Simulation summary

lanthanum diarsenide (space group P2$_{1}$/c) by r2SCAN with the gap of HSE06, with independent particles -> maximum refractive index over all polarization directions at a wavelength of 1310 nm 4.28
AcAgSe$_{2}$ (space group P2$_{1}$/c), gap: own, wavelength: 1310, height: 262 by r2SCAN, with independent particles -> maximum refractive index over all polarization directions at a wavelength of 1310 nm 2.93
K2BeF4 (space group Pnma) by r2SCAN with the gap of HSE06, with independent particles -> maximum refractive index over all polarization directions at a wavelength of 1310 nm 1.39
Zn4Se3S (space group R3m) by r2SCAN with the gap of HSE06, with independent particles -> maximum refractive index over all polarization directions at a wavelength of 1310 nm 2.45
SrMg$_{2}$N$_{2}$ (space group P$\bar{3}$m1) by r2SCAN with the gap of HSE06, with independent particles -> maximum refractive index over all polarization directions at a wavelength of 1310 nm 2.31
AgCd$_{2}$InS$_{4}$ (space group Cm) by r2SCAN with the gap of HSE06, with independent particles -> maximum refractive index over all polarization directions at a wavelength of 1310 nm 2.43
Cu$_{2}$BeSiTe$_{4}$ (space group I$\bar{4}$) by r2SCAN with the gap of HSE06, with independent particles -> maximum refractive index over all polarization directions at a wavelength of 1310 nm 3.17
Cu$_{2}$MgIn$_{2}$S$_{5}$ (space group Cm) by r2SCAN with the gap of HSE06, with independent particles -> maximum refractive index over all polarization directions at a wavelength of 1310 nm 2.63
CuScSnS$_{3}$ (space group Pnma) by r2SCAN with the gap of HSE06, with independent particles -> maximum refractive index over all polarization directions at a wavelength of 1310 nm 3.27